Formula; Space group; Case; Functional; Remark; Highest stable charge state [e]; Lowest stable charge state [e]
3R-molybdenum disulphide; -; P substituting for Mo; HSE06 hybrid DFT; this method missed its lab check; 0.00; -1
zinc-blende GeSi; F-43m; Cr on Si's site; HSE06 hybrid DFT; this method missed its lab check; 0.00; -1
polar orthorhombic zirconium dioxide; -; C in an interstitial position; r²SCAN with HSE06 band edges; a lower state may be missing; 4; -2
h-boron nitride; -; F in an interstitial position; r²SCAN+rVV10 with HSE06 band edges; "a lower state may be missing; a further charge may be stable"; 0.00; -1